Simulation summary

1. [WF(OH)₅]2− in water, octahedrally coordinated, triplet spin state: ωB97M-V/SMD//B3LYP-D4 with no outer waters Wiberg bond order from W to F 0.46, lowest Wiberg bond order from W to hydroxide 0.51, highest Wiberg bond order from W to hydroxide 0.69